Computed values

C1 O3 S1 Zn2 in Pccn, orthorhombic | r2SCAN+rVV10 | theoretical density 3.79 g/cm³ | ΔE vs. competing phases 80 meV per atom | cohesion energy 4.60 eV per atom
La1 Mo1 Sr1 in P4/nmm, tetragonal | r²SCAN | theoretical density 4.82 g/cm³ | ΔE vs. competing phases 138 meV per atom | cohesion energy 3.65 eV per atom | total DOS at the Fermi energy 0.94 per eV per atom
Co2 N3 Nb1 Sr1 in Cmc2<sub>1</sub>, orthorhombic | r²SCAN | theoretical density 5.30 g/cm³ | ΔE vs. competing phases 285 meV per atom | cohesion energy 5.05 eV per atom
Cs1 Mn1 Te2 in I-4m2, tetragonal | HSE06 | theoretical density 4.71 g/cm³
C6 Si2 Sn2 Ti9 in R-3m, rhombohedral | r²SCAN | theoretical density 5.17 g/cm³ | ΔE vs. competing phases 55 meV per atom | cohesion energy 6.27 eV per atom | total DOS at the Fermi energy 0.41 per eV per atom
Sr2YCoO5 in C2/m | r2SCAN+U | theoretical density 5.68 g/cm³ | ΔE vs. competing phases 27 meV per atom
In1 N1 Zn2 in R-3m, rhombohedral | r²SCAN | theoretical density 6.60 g/cm³ | ΔE vs. competing phases 228 meV per atom | cohesion energy 2.35 eV per atom | total DOS at the Fermi energy 0.41 per eV per atom
Co1 Pt2 Sc1 in I4/mmm, tetragonal | r²SCAN | theoretical density 13.50 g/cm³ | ΔE vs. competing phases 115 meV per atom | cohesion energy 5.83 eV per atom | total DOS at the Fermi energy 0.46 per eV per atom
Fe5N in Pmma | r²SCAN | theoretical density 7.37 g/cm³ | ΔE vs. competing phases 41 meV per atom | cohesion energy 4.72 eV per atom | total DOS at the Fermi energy 0.50 per eV per atom
O5 Sb1 Y2 in P2<sub>1</sub>, monoclinic | r2SCAN+rVV10 | theoretical density 5.81 g/cm³ | ΔE vs. competing phases 50 meV per atom | cohesion energy 6.31 eV per atom
rhombohedral Sb<sub>2</sub>Te<sub>3</sub> in R-3m, rhombohedral | r2SCAN+rVV10 | theoretical density 6.33 g/cm³ | ΔE vs. competing phases -36 meV per atom | cohesion energy 2.75 eV per atom; vs experiment: density = 6.5 g/cm³ (300 K), cohesive energy = 2.53 eV per atom (heats of formation)
In1 N1 Sc1 in P4/nmm, tetragonal | r²SCAN | theoretical density 5.87 g/cm³ | cohesion energy 5.17 eV per atom | total DOS at the Fermi energy 0.16 per eV per atom
Al2 O8 Si2 V1 in P-3, trigonal | r2SCAN+U | theoretical density 3.14 g/cm³ | ΔE vs. competing phases 37 meV per atom
B2 Hf5 in Cmmm, orthorhombic | r²SCAN | theoretical density 12.69 g/cm³ | ΔE vs. competing phases 75 meV per atom | cohesion energy 6.70 eV per atom | total DOS at the Fermi energy 0.75 per eV per atom
Sc2VTe5 in C2/m | r2SCAN+rVV10 | theoretical density 5.68 g/cm³ | ΔE vs. competing phases 44 meV per atom | cohesion energy 4.30 eV per atom
Ag1 Ni1 O5 Y2 in C2/m, monoclinic | r2SCAN+U | theoretical density 5.49 g/cm³ | ΔE vs. competing phases 131 meV per atom
rock-salt GdN | r²SCAN | theoretical density 9.24 g/cm³ | ΔE vs. competing phases -497 meV per atom | cohesion energy 6.18 eV per atom | total DOS at the Fermi energy 0.03 per eV per atom; vs experiment: density = 9.1 g/cm³ (cubic, theoretical density)
Ca1 Mg2 Te3 in Cmc2<sub>1</sub>, orthorhombic | r²SCAN | theoretical density 3.54 g/cm³ | cohesion energy 3.31 eV per atom
GeSiN2S in Pca21 | r2SCAN+rVV10 | theoretical density 3.54 g/cm³ | ΔE vs. competing phases 137 meV per atom | cohesion energy 4.97 eV per atom
Na2 Nb1 O6 Sb1 in R3, rhombohedral | r²SCAN | theoretical density 4.58 g/cm³ | ΔE vs. competing phases 44 meV per atom | cohesion energy 5.04 eV per atom
Ga1 Hf1 N2 in Pm, monoclinic | r²SCAN | theoretical density 9.52 g/cm³ | total DOS at the Fermi energy 0.123 per eV per atom
Ba1 Sb1 Te4 Zn1 in P2/c, monoclinic | r²SCAN | theoretical density 5.28 g/cm³ | cohesion energy 2.94 eV per atom
Ag1 Bi2 Rb1 Sn1 in P3m1, trigonal | r²SCAN | theoretical density 6.82 g/cm³ | ΔE vs. competing phases 28 meV per atom | cohesion energy 2.48 eV per atom | total DOS at the Fermi energy 0.14 per eV per atom
Si1 Sr1 W5 in I4/mmm, tetragonal | r²SCAN | theoretical density 12.89 g/cm³ | cohesion energy 6.57 eV per atom | total DOS at the Fermi energy 0.504 per eV per atom